silver(100) on a tin(IV) fluoride (001) substrate, lattice match 2
functional: r2SCAN+rVV10
shortest nearest-neighbour distance across the interface: 2.28 angstrom
interfacial dipole energy: -2.71 eV

platinum(100) on a sodium yttrium sulfide (10-14) substrate
functional: r2SCAN+rVV10
shortest nearest-neighbour distance across the interface: 2.35 angstrom
interfacial dipole energy: 1.92 eV

hafnium digermanide (010) on a cadmium fluoride (110) substrate
functional: r2SCAN+rVV10
shortest nearest-neighbour distance across the interface: 2.16 angstrom
interfacial dipole energy: 0.136 eV

P42/mnm TaO2(100) on R-3m CuCrO2(11-20)
functional: r2SCAN+rVV10
shortest nearest-neighbour distance across the interface: 1.91 angstrom
interfacial dipole energy: 0.562 eV

Pm-3m HfRu(110) on P42/mnm ZnF2(100)
functional: r2SCAN+rVV10
shortest nearest-neighbour distance across the interface: 2.20 angstrom
interfacial dipole energy: -0.917 eV

P21/m MoTe2(001) on R-3 BaSnF6(11-20)
functional: r2SCAN+rVV10
shortest nearest-neighbour distance across the interface: 3.04 angstrom
interfacial dipole energy: -0.143 eV

tantalum hemicarbide (10-10) on a tellurium dioxide (101) substrate
functional: r2SCAN+rVV10
shortest nearest-neighbour distance across the interface: 1.87 angstrom
interfacial dipole energy: -0.624 eV

thulium(0001) on a magnesium fluoride (100) substrate
functional: r2SCAN+rVV10
shortest nearest-neighbour distance across the interface: 2.18 angstrom
interfacial dipole energy: -0.628 eV